DFT results

According to PBEsol, the (10-10) surface of CoO in P6_3mc, no. 186 (11.7 Å film) (remark: not the ground state; doubtful) has a work function of 5.5 eV. Experiment gives CoO (Fm-3m) a work function of 4.6 eV (photoemission spectroscopy).
According to PBEsol, the (101) surface of Y5NiAu4 in P4/mmm, no. 123 (6.9 Å film) has a surface energy of 1.3 J/m2.
At the r²SCAN+D3(BJ)-ATM level, the (11-20) surface of InAl4AsSb4 in R3m, no. 160 (4.3 Å film) shows an electron affinity of 3.6 eV.
At the r²SCAN+SOC level, the (110) surface of Au5Zn2 in C2/c (9.1 Å film) shows a work function of 4.8 eV.
According to PBEsol+SOC, Cr substituting for Al in AlB2 in P6/mmm (12.5% Cr) has a density of states within about 0.4 eV of the Fermi level of 0.191 states/eV per atom and a largest orbital moment on one atom, in size of 0.002 μB.
According to BEEF-vdW, neutral interstitial Hf in Ba2LaHfO6 in C2/m, no. 12 (30-atom cell) (remark: doubtful: the average over energy may be far from the value at the Fermi level itself, and can even change the other way) has a density of states within about 0.4 eV of the Fermi level of 0.091 states/eV per atom.
According to PBEsol, the (110) surface of Zr2Pt2GaBi in I-42d, no. 122 (4.5 Å film) has a work function of 3.9 eV.
According to r²SCAN+rVV10, CsPbTlBr6 in P312, no. 149 (remark: doubtful) has a hole mass (harmonic mean over directions) of 9.079 m_e.
At the HSE06 level, ordered CdS0.75Te0.25 in R3m, no. 160 shows a computed smallest direct gap of 0.667 eV.
According to BEEF-vdW, neutral antisite Mn on the Co sublattice in MnCoB2 in Pmc2_1, no. 26 (32-atom cell, from the pure elements) (remark: doubtful: it includes the strain energy of another functional's geometry) has a formation energy of -0.4 eV.
At the PBEsol level, Be substituting for Ni in L12 Ni3Fe in Pm-3m (1 in 24) shows a density of states within about 0.4 eV of the Fermi level of 0.866 states/eV per atom, a spin polarisation near the Fermi level of -59.69 % and a largest spin moment on one atom of 2.897 μB.
According to LDA, As-site S in KZnAs in P-6m2, no. 187 (1 in 12) (remark: doubtful: it includes the strain energy of another functional's geometry) has a substitution energy of -0.6 eV.
According to r²SCAN, La-site Y in LaTiPO in P4/nmm, no. 129 (1 in 8) has a lattice constant a of 4.086 Å, a lattice constant c of 8.929 Å, a mean distance from the doped site to its 4 nearest neighbours of 2.242 Å and a change in volume per atom of -1.280 %.
At the r²SCAN+rVV10 level, neutral antisite Ga on the Sn sublattice in Fe3GaSn2 in P6/mmm, no. 191 (36-atom cell, from the pure elements) (remark: doubtful: it includes the strain energy of another functional's geometry) shows a formation energy of -0.3 eV.
According to r²SCAN+rVV10, RbCrSnSe4 in Pm, no. 6 has a largest spin moment on one atom of 3.031 μB.
At the OFR2 level, the (0001) surface of Ru2Rh in P-3m1, no. 164 (12.8 Å film) shows a work function of 5.0 eV.
According to r²SCAN+SOC, the (11-20) surface of BaVF6 in R-3, no. 148 (3.7 Å film) has a net magnetic moment of 0.1 μB/atom.
At the PET-MAD-S 1.6 (machine-learned potential) level, GaAlIn4P3Sb3 in Pmm2, no. 25 shows a shear modulus (Hill average) of 28.75 GPa, a Young's modulus (Hill average) of 73.53 GPa, a highest zone-centre vibration of the computed cell of 399.0 cm⁻¹, an energy of mixing from GaAl5P3Sb3 and GaIn5P3Sb3 in the Pmm2 structure of -2.441 meV/atom, a Poisson's ratio (Hill average) of 0.279 and a Vickers hardness (empirical estimate) of 4.341 GPa.
At the MACE-MPA-0 (machine-learned potential) level, Ge-site Ga in CrCoGe in P6_3/mmc, no. 194 (1 in 12) shows a substitution energy of 0.0 eV.
According to PBEsol, a neutral vacant La site in orthorhombic perovskite LaMnO3 (40-atom cell) has a net spin moment of the cell of 29 μB and a largest spin moment on one atom of 3.080 μB.
At the SOGGA level, Ga-site Ge in Mn2CoGa in F-43m, no. 216 (1 in 8) shows a density of states within about 0.4 eV of the Fermi level of 1.084 states/eV per atom, a spin polarisation near the Fermi level of -26.46 %, a net spin moment of the cell of 57.65 μB and a largest spin moment on one atom of 3.143 μB.
According to PBEsol, Li6TaNb4VCo6Al6 in P1 has a shear modulus (Hill average) of 85.65 GPa, a Young's modulus (Hill average) of 212.6 GPa, a highest zone-centre vibration of the computed cell of 534.5 cm⁻¹, an energy of mixing from Li3TaNb2Co3Al3 and Li3Nb2VCo3Al3 in the Cc structure of 0.889 meV/atom, a Poisson's ratio (Hill average) of 0.241 and a longitudinal speed of sound in a polycrystal of 6.383 km/s.
At the mTASK level, the (11-20) surface of beta-USi2 in P6/mmm, no. 191 (10.0 Å film) (remark: doubtful) shows a work function of 3.3 eV. In the lab, USi2 (phase not stated) shows a work function of 3 eV (thermionic emission).
At the r²SCAN level, Ga2Al3Sb4P in Cm, no. 8 shows a formation energy of -0.3 eV/atom.
According to LDA, the (110) surface of HfVAu4 in P4/mmm, no. 123 (9.8 Å film) has a density of states within about 0.2 eV of the Fermi level of 0.763 states/eV per atom, a spin polarisation near the Fermi level of 32.69 % and a largest spin moment on one atom of 1.675 μB.
According to HSE06+D3(BJ), a 2D form of Sn3Ge2S5Se5 in Cm, no. 8 (2 layers) (remark: doubtful) has an ionization energy of 6.1 eV.
At the r²SCAN level, Pt substituting for Cr in CrIr3 in Pm-3m (11.1% Pt) shows a lattice constant a of 3.815 Å, a mean distance from the doped site to its 12 nearest neighbours of 2.727 Å and a change in volume per atom of 0.713 %.
According to optB88-vdW, Hf substituting for Zr in Mg2ZrIr3 in P2/m (1 in 8) (remark: doubtful: it includes the strain energy of another functional's geometry) has a substitution energy of -0.4 eV.
At the MACE-MPA-0 (machine-learned potential) level, Sc3Au2AlZn3 in Cm, no. 8 shows an elastic Debye temperature of 286.8 K.
According to PBEsol, Sc substituting for Ti in Ti2FePt in P4/mmm (1 in 16) has a density of states within about 0.4 eV of the Fermi level of 0.905 states/eV per atom.
According to rev-vdW-DF2, Sn4Ge4Se7S5 in P1 has a hole mass (harmonic mean over directions) of 0.615 m_e.
At the PBEsol level, the (110) surface of LiMgPdSn in F-43m, no. 216 (6.8 Å film) shows a density of states within about 0.2 eV of the Fermi level of 0.400 states/eV per atom.